DFT results

r2SCAN+rVV10 gives an isolated slab with 4 metal-atom layers built from bulk ferroelectric Pca21 HfO2 in the (111) orientation (polar axis c, with 1 × (F⁻ added on the positive face and O replaced by F on the negative face) per 45 Å² cell) (remark: not checked against measurements) an effective coordination number in cation layer 1 (counted from the polarization's positive face) of 5.8, an effective coordination number in cation layer 2 (counted from the polarization's positive face) of 6.8, an effective coordination number in cation layer 3 (counted from the polarization's positive face) of 6.8 and an effective coordination number in cation layer 4 (counted from the polarization's positive face) of 5.9.